DFT results

At the harmonic transition-state theory on r2SCAN+rVV10//rev-vdW-DF2 level, CC(O)CHC(O)O* → OC(O)CHCO* + C* on Rh(100) (remark: the same calculation in rev-vdW-DF2 missed its lab check on barriers) shows a 200 °C forward rate constant, log10(k/s⁻¹) of 4.3, a 300 °C forward rate constant, log10(k/s⁻¹) of 5.9, a 400 °C forward rate constant, log10(k/s⁻¹) of 7.1 and a log10 of the backward rate constant in site⁻¹ s⁻¹ at 300 °C and unit coverages of -5.0.
At the harmonic transition-state theory on rev-vdW-DF2 level, Ru(CO)5* → Ru(CO)4* + CO* on Ru(0001) precovered with 5.0 O atoms/nm² (cell cross-section 1.59 nm^2) (remark: this method missed its lab check on clean surfaces' barriers; a ligand is bound by another atom than usual; an adsorbed state may be short-lived; may be too fast, as any rise to the separated fragments isn't counted) shows a 200 °C forward rate constant, log10(k/s⁻¹) of 12.6, a 300 °C forward rate constant, log10(k/s⁻¹) of 12.6 and a 400 °C forward rate constant, log10(k/s⁻¹) of 12.6.
According to harmonic transition-state theory on optB88-vdW//rev-vdW-DF2, H transfer to the surface, SiHOC(CF3)(CHC(CF3)(O))* → SiOC(CF3)(CHC(CF3)(O))* + H*, on Ir(100) (remark: the same calculation in rev-vdW-DF2 missed its lab check on barriers; the barrier may be far too high, as the top wasn't joined to the reactant; no saddle, as the path falls straight to the products) has a 200 °C forward rate constant, log10(k/s⁻¹) of 4.0, a 300 °C forward rate constant, log10(k/s⁻¹) of 5.6, a 400 °C forward rate constant, log10(k/s⁻¹) of 6.7 and a log10 of the backward rate constant in site⁻¹ s⁻¹ at 300 °C and unit coverages of 3.9.
According to harmonic transition-state theory on rev-vdW-DF2, the reaction MoH2(EtCp)2* + H* → MoH2(EtCp)* + EtCpH* on Mo(110) precovered with 9.1 H per nm² (1.75 nm² cell, EtCpH: 1-ethylcyclopentadiene) (remark: this method missed its lab check on clean surfaces' barriers; an adsorbate's ring lies on the surface, and has nearly left its metal; the barrier may be too low, as DFT didn't follow the whole path; DFT didn't follow the whole path; may be too fast, as any rise to the separated fragments isn't counted) has a log10 of the forward rate constant in site⁻¹ s⁻¹ at 200 °C and unit coverages of -18.8, a log10 of the forward rate constant in site⁻¹ s⁻¹ at 300 °C and unit coverages of -13.4 and a log10 of the forward rate constant in site⁻¹ s⁻¹ at 400 °C and unit coverages of -9.5.
According to harmonic transition-state theory on optB88-vdW//rev-vdW-DF2, the reaction Al(hfac)Cl* → AlCl* + hfac* on Al/Cu-terminated η2-CuAl(001) (axes b < c < a) (hfac: hexafluoroacetylacetonate) (remark: the same calculation in rev-vdW-DF2 missed its lab check on barriers; the saddle has no imaginary mode on a rigid slab; the barrier may be too low, as DFT didn't follow the whole path) has a 200 °C forward rate constant, log10(k/s⁻¹) of -4.1, a 300 °C forward rate constant, log10(k/s⁻¹) of -1.0, a 400 °C forward rate constant, log10(k/s⁻¹) of 1.2 and a log10 of the backward rate constant in site⁻¹ s⁻¹ at 300 °C and unit coverages of 6.8.
According to harmonic transition-state theory on optB88-vdW//rev-vdW-DF2, the reaction Ni(EtCp)2* → Ni(cyclo[C(CHCH3)CHCHCHCH])(EtCp)* + H* on Al-terminated NiAl(100) (remark: the same calculation in rev-vdW-DF2 missed its lab check on barriers) has a 200 °C forward rate constant, log10(k/s⁻¹) of 6.1, a 300 °C forward rate constant, log10(k/s⁻¹) of 7.4, a 400 °C forward rate constant, log10(k/s⁻¹) of 8.4 and a log10 of the reaction probability per gas-surface collision at 300 °C of 0.0.
At the harmonic transition-state theory on RPBE//rev-vdW-DF2 level, the reaction tmm* → CH2C(CH)CH2* + H* on Al-terminated Ni2Al3(10-11) (tmm: trimethylenemethane) shows a 200 °C forward rate constant, log10(k/s⁻¹) of -6.9, a 300 °C forward rate constant, log10(k/s⁻¹) of -3.4, a 400 °C forward rate constant, log10(k/s⁻¹) of -0.9 and a log10 of the backward rate constant in site⁻¹ s⁻¹ at 300 °C and unit coverages of -1.1.